At the r²SCAN level, a (102)-oriented Li₂HgZn₂SnS₆ surface (P-4) shows an E_surf of 0.45 J m-2. According to r²SCAN, HfFe6Ga6 (Immm) has a largest atomic magnetic moment of 2.53 Bohr magnetons, a spontaneous magnetization of 0.90 T, a Fermi-level spin polarization magnitude of 42 % and a ferromagnetic stabilization energy relative to the lowest competing magnetic order of 28 meV per magnetic atom.